Computed values

* AuNiP (gold nickel phosphide) (P4/nmm): PET-OMat-S (machine-learned potential) V/N 15 Å3/atom
* intermetallic ZnLa2 (Cmcm): PET-MAD-S 1.6 (machine-learned potential) (remark: doubtful: it relaxed to a cell whose proportions differ from the given one's by over 8%) lowest optical-branch frequency at the BZ center (negative for an imaginary mode) -32.60 1/cm
* MgS2 (Pa-3), -1% biaxial strain in the (001) plane: vdW-DF3-opt2 energy relative to the unstrained structure 1.662 meV atom⁻¹, mean in-plane stress σ∥ (positive = tensile) -1.434 GPa
* CdZn4SSe4 (I-4m2): PET-OMAD-S+D3(BJ) (machine-learned potential) elastic stiffness constant C44 33.72 GPa, Voigt-Reuss-Hill Poisson ratio ν_VRH 0.336, longitudinal wave velocity of the polycrystalline aggregate 4.298 km/s, shear sound speed (polycrystalline) 2.136 km/s, Debye temperature ΘD from the average sound velocity 254.6 K